- substitutional N on the O site in amorphous In-Zn-O (In:Zn = 2:1), O site with Zn–O = 1.90 Å and In–O = 2.05, 2.08 Å before defect formation: HSE06 (relaxed in HSE06) (remark: a learned potential made the glass; not checked against measurements, and a related check on crystals missed; one site in one model; includes a lasting rearrangement of the glass) V_O filling energy per ½N2 (charge 0 vacant, -1 occupied, ε_F at the CBM, negative if energy is released) 1.15 eV, V_O filling energy per ½N2 (charge +2 vacant, -1 occupied, ε_F at the CBM, negative if energy is released) 1.63 eV
- fluorine incorporated in place of oxygen in an amorphous oxide of In, Ga and Zn in the atomic ratio 3:2:1, O site, d(Ga–O) = 1.85, 1.88 Å and d(In–O) = 2.20 Å in the defect-free cell: DD-PBE0 (remark: a learned potential made the glass; not checked against measurements; one site in one model) V_O filling energy per ½F2 (charge 0 vacant, +1 occupied, ε_F at the CBM, negative if energy is released) -4.42 eV, V_O filling energy per ½F2 (charge +2 vacant, +1 occupied, ε_F at the CBM, negative if energy is released) -4.41 eV
- substitutional N on the O site in amorphous In-Ga-O (In:Ga = 2:1), O site with Ga–O = 1.83 Å and In–O = 2.03, 2.11 Å before defect formation: HSE06 (relaxed in HSE06) (remark: a learned potential made the glass; not checked against measurements, and a related check on crystals missed; one site in one model) V_O filling energy per ½N2 (charge 0 vacant, -1 occupied, ε_F at the CBM, negative if energy is released) 0.88 eV, V_O filling energy per ½N2 (charge +2 vacant, -1 occupied, ε_F at the CBM, negative if energy is released) 1.18 eV
- substitutional Cl on the O site in amorphous In-Zn-O (In:Zn = 1:2), per-site values, averaged: HSE06 (relaxed in HSE06) (remark: a learned potential made the glass; not checked against measurements; the sites that gave a value needn't be typical) V_O filling energy per ½Cl2 (charge 0 vacant, +1 occupied, ε_F at the CBM, negative if energy is released) -1.62 eV, V_O filling energy per ½Cl2 (charge +2 vacant, +1 occupied, ε_F at the CBM, negative if energy is released) -1.66 eV